Simulation summary

1. isolated slab with 6 metal-atom layers built from bulk antipolar Pbca HfO2 in the (001) orientation, orientation referred to a 10.0 Å × 5.2 Å × 5.0 Å cell, in-plane strain ε_xx = ε_yy = -1.5%, uncovered faces: one-shot HSE06 on r2SCAN+rVV10 orbitals and geometries (remark: not checked against measurements; it may have no barrier to the lower form; only metastable) surface energy γ (mean of both faces, relative to the equally strained crystal) 1.80 J m⁻², ΔE vs. unstrained bulk m-phase (P21/c) 555.6 meV per cation
2. wurtzite GaN (#186), F–F complex (F_i–F_i), charge -1, Cs symmetry, local vibrational mode: the highest of 4 found about its light atoms, in a phonon gap: DFT (r2SCAN) modal KE fraction (N neighbour, 2.29 Å from defect F) 0.53, mode kinetic energy fraction on the defect F with the shorter nearest-neighbor F–Ga distance 0.12, fractional contribution to the mode's kinetic energy from the defect fluorine atom whose nearest gallium neighbour is further away 0.11
3. dissociation of adsorbed SiH3Br into adsorbed SiH3 and Br on Mo(110): harmonic transition-state theory on r2SCAN+rVV10//rev-vdW-DF2 (remark: the same calculation in rev-vdW-DF2 missed its lab check on barriers; the path may rise further; it probably has a faster way to split; only an estimate, as no saddle converged) log10 of the rate constant of the forward reaction in s⁻¹ at 200 °C 10.2, log10 of the rate constant of the forward reaction in s⁻¹ at 300 °C 10.6, log10 of the rate constant of the forward reaction in s⁻¹ at 400 °C 10.9, log10(k_rev/s⁻¹) at 300 °C, per site at unit coverages -0.4
4. argon segregated at the Cu(111)∥Ru(0001) coincidence interface, one impurity atom per 0.72 nm², near-coincidence match of 13:12 surface cells, in-plane rotation 16.1°, misfit accommodated by straining the ruthenium -2.7% and -2.7%: RPBE (remark: not checked against measurements; an idealized interface, with no sites tried inside the Ru) lowest segregation energy, referenced to a substitutional site in bulk Cu (negative values favour segregation) -0.48 eV
5. bare GaAs (110) substrate, S atom (bonded to 2 H, and to Ga of the surface) of intact adsorbed H2S, surface concentration Γ = 0.74 nm⁻²: r2SCAN ΔSCF on r2SCAN+rVV10 geometries (remark: its lab check passed, but had no case like this) S 2p3/2 core-level binding energy (CLBE, from the surface's pre-adsorption vacuum level, aligned to one measured peak) 168.53 eV
6. reaction Cu(hfac)(cod)(g) + 2 Al(CH3CH(CH2)CH3)3(g) → CuAl2(s) + cod(g) + 3/5 CF2CCHCCF(g) + 11/10 CH3CH(CH3)CH3(g) + 49/10 CH3C(CH2)CH3(g) + 2 CO(g) + 21/5 HF(g), cod: 1,5-cyclooctadiene, hfac: hexafluoroacetylacetonate: optB88-vdW//rev-vdW-DF2 (remark: this method missed its lab check, putting depositions too far uphill) electronic energy of reaction 5.76 eV, Gibbs free energy of reaction at 200 °C and 1 bar partial pressure of each gas -3.14 eV, Gibbs free energy of reaction at 300 °C and 1 bar partial pressure of each gas -4.85 eV, Gibbs free energy of reaction at 400 °C and 1 bar partial pressure of each gas -6.55 eV
7. adsorbate-free Y2O3(111) (bixbyite), reaction YCl3(PMe3)* + PMe3(g) → YCl3(PMe3)2* at a top Y atom (originally bonded to 5 O), 1.94 nm² surface cell: HSE06-D3(BJ)//r2SCAN+rVV10 (remark: not checked against measurements; a state may be metastable) reaction energy of the ligand uptake step -0.75 eV
8. amorphous In-Ga oxide (In:Ga = 1:5), O atom (bonded to 1 In and 2 Ga; 3.42 Å from the defect) at interstitial H (charge -1; as H on metal; nearest metals Ga at 1.5 Å, In at 2.3 Å, Ga at 2.3 Å, Ga at 3.5 Å and Ga at 3.5 Å): HSE06 on r2SCAN geometries (remark: such values missed their lab check; a learned potential made the glass; usually not the lowest form at this charge; includes a lasting rearrangement of the glass) ¹⁷O quadrupole coupling C_Q (eQV_zz/h) 5.53 MHz
9. TaSi2 (#180), C40, [0001](11-20) shear, all other σ_ij = 0: DFT (r2SCAN) strain normal to the shear plane at 19.2% shear strain 1.4 %, strain normal to the shear plane at 20.2% shear strain 1.4 %, strain normal to the shear plane at 20.6% shear strain 1.5 %, strain normal to the shear plane at 21% shear strain 1.5 %, strain normal to the shear plane at 21.4% shear strain 1.5 %, strain normal to the shear plane at 21.9% shear strain 1.4 %
10. amorphous mixed oxide of indium, gallium and zinc in the atomic proportions 5:1:6, O atom (bonded to 4 In; 3.43 Å from the defect) at interstitial H (charge -1; as a hydroxyl; nearest metals In at 2.7 Å, Zn at 2.7 Å, Ga at 2.8 Å, Zn at 2.8 Å and Zn at 3.3 Å): DFT (r2SCAN) (remark: not checked against measurements; a learned potential made the glass; it may ionize in a larger cell; metals trap two of the electrons, and in HSE06 such forms are almost never as stable as charge +1; without the cell's charged background, about 0.2 eV higher per unit of positive charge; with the core hole its sign may differ) initial-state O 1s core-level binding energy shift relative to the O average in the defect-free film -0.23 eV, initial-state O 1s core-level binding energy shift relative to the same atom in the defect-free structure -0.02 eV
11. the reaction Zr(CH3)2* → Zr(CH2)(CH3)* + H* on Si-terminated ZrSi2(021) (axes c < a < b): harmonic transition-state theory on r2SCAN+rVV10//rev-vdW-DF2 (remark: the same calculation in rev-vdW-DF2 missed its lab check on barriers) log10 of the rate constant of the forward reaction in s⁻¹ at 200 °C 5.1, log10 of the rate constant of the forward reaction in s⁻¹ at 300 °C 6.3, log10 of the rate constant of the forward reaction in s⁻¹ at 400 °C 7.2, log10(k_rev/s⁻¹) at 300 °C, per site at unit coverages -1.5
12. [Hf(HPO4)(H2PO4)(OH)3(H2O)]2- in aqueous media, octahedral, singlet, ligand bound by 2 phosphoryl O, protonated at phosphoryl O ×3; ligand, in any protonation state: phosphate: ωB97M-V/SMD//B3LYP-D4 with 12 explicit outer waters sum of IAO charges on the outer-shell water molecules -0.43 e
13. 5-atom rhenium cluster on the (111) surface of rhodium, minimum-energy configuration found, non-reacted with the surface: RPBE (remark: the same calculation in r2SCAN+rVV10 missed its lab check) cluster binding energy per atom vs. separated adatoms on the surface (positive = bound) 1.02 eV, adatom detachment energy (one atom, final state an isolated adatom) 1.50 eV, excess energy per atom relative to the bulk metal 1.43 eV, per-atom atomization energy of the supported cluster, to free atoms and the bare surface 5.62 eV, energy required to break up into separate 3- and 2-atom clusters on the surface 1.98 eV
14. alpha-Al2O3 (R-3c), Pt on Al's site, charge -2, spin 1/2, about C1 symmetry, nucleus: O with 4 Al at 1.86 to 1.99 Å, 2.82 Å from the atom with the most spin: hybrid DFT (HSE06) (remark: this charge is never the stable one) ¹⁷O isotropic hyperfine coupling constant -4.86 MHz, ¹⁷O anisotropic hfi parameter (A∥ − a)/2 -1.41 MHz, eQV_zz/h at the ¹⁷O nucleus 2.47 MHz, electric field gradient asymmetry parameter 0.41, local spin population from Voronoi analysis 0.006 electrons, spin-up minus spin-down s occupation in the atom's PAW sphere 0.001 electrons
15. third transition state for V–O bond cleavage in VO(OH)2-OVO(OH)2 (V2O5 cluster model) by HCl in water, 3 further explicit waters, etchant at 1 mol/L, its parts already together, a path on which the metal first binds the new group; at this point: V-O breaks: B3LYP-D4/C-PCM V-O bond distance (bond to the leaving group) 2.685 Å, imaginary-mode frequency ν_i (magnitude) 47 cm^-1
16. amorphous InGaZnO4 (cooled at 3 K/ps), O atom (bonded to 2 In and 1 Ga; 3.21 Å from the defect) at an O vacancy holding two H (charge +2; as one H on metal and a hydroxyl; the missing O was bonded to 2 In and 2 Zn; nearest metals In at 2.1 Å, In at 2.1 Å, Zn at 2.2 Å, Zn at 2.5 Å and Ga at 3.4 Å): LAK on r2SCAN geometries (remark: such values missed their lab check; a learned potential made the glass) ¹⁷O quadrupole coupling C_Q (eQV_zz/h) 3.55 MHz
17. NiCl adsorbed on Ni/Si-terminated NiSi(111) precovered with 6.9 Cl per nm², 1.16 nm² cell: rev-vdW-DF2 (remark: the layer rearranges into a higher form than its reference, and a lower one may exist) adsorbate net charge from Bader charge analysis -0.62 e, work-function difference between the surface with and without the adsorbate 0.26 eV, ω_max of the adsorbate (harmonic) 406 cm^-1
18. HfO2 (polar orthorhombic Pca2₁) doped with Ag on 6.25% of the cation sublattice and charge-balanced by vacancies on 4.69% of O sites, stress-free, single Hf30Ag2O61 special quasirandom structure, collective polarization reversal through the Pbcm intermediate with oxygen crossing the cation planes: HSE06 on r2SCAN+rVV10 geometries (remark: not checked against measurements) activation barrier for ferroelectric switching 200.7 meV per formula unit
19. As vacancy close to the interface between Al2O3 and the cation-terminated (001) surface of In0.5Ga0.5As, distance into In0.5Ga0.5As from interface 1 of 7.9 Å, interface 1 being the upper (001) face of In0.5Ga0.5As with cation termination, against Al2O3, neighbours 2 Ga + 2 In: DFT (r2SCAN) (remark: one site in one model; the defect moves or rebonds away from this site; not converged with the cell's size; the same calculation in HSE06 missed its lab check) effective U for charge state -2 -0.07 eV
20. dissociation step *Al(CH3)F → *AlF + *CH3 on the (110) facet of RuAl terminated by both Al and Ru: harmonic transition-state theory on r2SCAN+rVV10//rev-vdW-DF2 (remark: the same calculation in rev-vdW-DF2 missed its lab check on barriers; no saddle, as the path falls straight to the products; the slab's lower magnetic state isn't used) log10 of the rate constant of the forward reaction in s⁻¹ at 200 °C 12.2, log10 of the rate constant of the forward reaction in s⁻¹ at 300 °C 12.2, log10 of the rate constant of the forward reaction in s⁻¹ at 400 °C 12.2, log10(k_rev/s⁻¹) at 300 °C, per site at unit coverages 10.2
21. clean β-Si3N4(0001) slab, C atom (in C8H12Pt; bonded to H and 2 C, and to N of the surface) of reacted Pt(MeCp)Me3 (split into C9H15Pt (on N and Si) and H (on N)), surface concentration Γ = 0.67 nm⁻²: PBEsol ΔSCF on r2SCAN+rVV10 geometries (remark: its lab check passed, but had no case like this; the surface is metastable, as it has a lower form; other products may be lower) C 1s core-level binding energy (CLBE, from the surface's pre-adsorption vacuum level, aligned to one measured peak) 291.66 eV
22. interstitial H at the coincidence interface of C54 TiSi2(001) with N-terminated TiN(111), one solute atom per 1.38 nm², matched at 7:19 surface cells, rotated by 4.2°, TiN strained by -3.1% and -3.6%, with a the shortest axis and c the longest: DFT-PBEsol (remark: the same calculation in r2SCAN missed its lab check; an idealized interface, with no sites tried inside the TiN; the fracture surfaces are metastable; the conductor would break within itself first) Δ(2γ_int) per solute atom in the Rice-Wang model, solute on the TiN fracture surface (negative = embrittling) -1.70 eV
23. interfacial Ge in the Rh(111)/Si3N4(0001) coincidence interface (beta polymorph of Si3N4), solute coverage 1 atom per 1.56 nm², 25:3 coincidence cell, 30° rotation, Si3N4 strained 2% and 2%: RPBE (remark: the same calculation in r2SCAN missed its lab check; an idealized interface, with no sites tried inside the Si3N4; the fracture surfaces are metastable) Δ(2γ_int) per solute atom in the Rice-Wang model, solute on the Rh fracture surface (negative = embrittling) -0.04 eV
24. Zn4SeS3 (P-43m), interstitial As, an ordered alloy: DD-RSH-CAM (remark: a lower state may be missing; the guest may have taken a host atom's site; this method missed its lab check) q_max (stable charge states) 3 e